With rev-vdW-DF2, we obtain for an ordered monolayer of the thiol C6H5F9S (R-SH → RS* + ½ H2, R = 1H,1H,2H,2H-perfluorohexyl) on clean Rh(111) (areal density 2.68 nm⁻², 1-molecule supercell) (remark: this kind of calculation missed its lab check; such tilts were far too large) an angle between the chain axis and the surface normal of 52 °.

With rev-vdW-DF2, we obtain for an ordered monolayer of the phosphonic acid C12H27O3P (R-PO(OH)2 → RPO3* + H2, R = dodecyl) on clean Ir(111) (areal density 3.93 nm⁻², 1-molecule supercell) (remark: this kind of calculation missed its lab check; such tilts were far too large) an angle between the chain axis and the surface normal of 47 °.

With rev-vdW-DF2, we obtain for an ordered monolayer of the phosphonic acid C12H27O3P (R-PO(OH)2 → RPO3* + H2, R = dodecyl) on clean Ni(111) (areal density 3.85 nm⁻², 1-molecule supercell) (remark: this kind of calculation missed its lab check; such tilts were far too large) an angle between the chain axis and the surface normal of 46 °.